Computed values

When the (010) surface of TlGaO2 [Ima2] (4.0 Å film) is calculated with DFT-HSE06, the ionization potential is 6.0 eV.

When the (112̄0) BaSrNCl surface [#160] (11.8 Å slab) is calculated with DFT-PBEsol, the ionization potential is 2.4 eV.

We ran DFT (LDA) on the (010) ordered Hg₀.₂Zn₀.₈S₀.₄Te₀.₆ surface [#8] (8.3 Å slab) and found that its ionization potential is 5.5 eV.

We ran HSEsol on the (001) YRuO₃ surface [#62] (5.1 Å slab) (remark: doubtful: this k-mesh is coarse for a metal) and found that its ionization potential is 5.6 eV.

We ran DFT-PBEsol on the (10-10) surface of InSbSe2 [R-3m] (9.6 Å film) and found that its ionization potential is 4.3 eV.

When the (100) stannite CuZn₂InS₄ surface [#121] (8.1 Å slab) is calculated with HISS, the ionization potential is 6.1 eV.

When the (010) SnSeTe surface [#62] (8.1 Å slab) is calculated with PBEsol+D3, the ionization potential is 4.8 eV.

When the (100) surface of Rb2MgHF3 [Immm] (10.1 Å film) is calculated with DFT (LDA), the ionization potential is 4.8 eV.

When the (112̄0) ordered Cd₀.₂₅Zn₀.₇₅Se₀.₇₅Te₀.₂₅ surface [#156] (10.3 Å slab) is calculated with DFT-HSE06, the ionization potential is 5.8 eV.

We ran TPSS on the (101) KTlCl₄ surface [#88] (12.6 Å slab) and found that its ionization potential is 7.2 eV.

When the (010) surface of Cd4S3Se [C2/m] (3.9 Å film) is calculated with DFT-r2SCAN, the ionization potential is 5.6 eV.

When the (010) ordered Hg₀.₄Zn₀.₆Se₀.₈Te₀.₂ surface [#160] (8.4 Å slab) is calculated with r2SCAN+D4, the ionization potential is 5.7 eV.

When the (101̄0) Pb₂CdSe₂Te surface [#164] (11.1 Å slab) is calculated with DFT-r2SCAN, the ionization potential is 5.1 eV.

When the (010) Ca₂GaGeAs surface [#11] (4.1 Å slab) is calculated with HSE12, the ionization potential is 3.1 eV.

We ran HISS on the (001) KBH₄ surface [#137] (16.3 Å slab) and found that its ionization potential is 8.1 eV.

We ran DFT-PBEsol on the (112̄0) CdAl₄As₄Se surface [#160] (4.0 Å slab) and found that its ionization potential is 5.7 eV.

We ran r2SCAN+D3(BJ) on the (110) Rb₂NaRhF₆ surface [#225] (6.0 Å slab) and found that its ionization potential is 5.3 eV.

We ran DFT-PBEsol on the (100) surface of KAg2SbSe4 [I-42m] (14.0 Å film) and found that its ionization potential is 4.6 eV.

We ran DFT-HSE06 on the (11-20) surface of KPrS2 [R-3m] (4.1 Å film) and found that its ionization potential is 5.4 eV.

When the (110) α-NaVO₃ surface (13.8 Å slab) is calculated with r2SCAN+D3(BJ), the ionization potential is 7.2 eV.

When an atomically thin sheet of HfSn₂Se₆ [#162] (3 monolayers) is calculated with HSE06+D3, the ionization potential is 6.7 eV.

We ran r2SCAN+D3(BJ) on an atomically thin sheet of ZrPt₂S₆ [#12] (2 monolayers) (remark: doubtful: the cells may differ in a second way, such as a distortion that only some of them made, so their differences needn't come from the stated change) and found that its ionization potential is 6.2 eV.

When an atomically thin sheet of YHBrI [#160] (layer count 1) is calculated with DFT (LDA) (remark: doubtful), the ionization potential is 6.5 eV.

We ran r2SCAN+SOC on the (100) ZnGeO₃ surface [#62] (5.1 Å slab) and found that its ionization potential is 6.5 eV.

We ran HSE12s on a sheet of Hf5Se6Te4 [Cm] (2 layers) (remark: doubtful: this k-mesh is coarse for a metal) and found that its ionization potential is 5.2 eV.

We ran DFT-HSE06 on the (112̄0) ordered Sn₀.₂Ge₀.₈Se₀.₈Te₀.₂ surface [#160] (4.0 Å slab) and found that its ionization potential is 5.2 eV.

When the (0001) CdPbO₃ surface [#148] (10.0 Å slab) is calculated with LAK, the ionization potential is 6.4 eV.

When the (100) Ba₄PBiO surface [#107] (5.1 Å slab) is calculated with r2SCAN+rVV10, the ionization potential is 2.0 eV.

When the (110) K₂GeF₆ surface [#225] (8.7 Å slab) is calculated with DFT-r2SCAN, the ionization potential is 9.1 eV.

We ran rev-vdW-DF2 on the (112̄0) Si₄CGe₃ surface [#156] (7.4 Å slab) and found that its ionization potential is 5.1 eV.

We ran DFT-PBEsol on the (110) Sr₂PtH₆ surface [#64] (5.1 Å slab) and found that its ionization potential is 4.1 eV.

When the (010) Cd₂HgS₂Te surface [#44] (12.9 Å slab) is calculated with HISS, the ionization potential is 5.7 eV.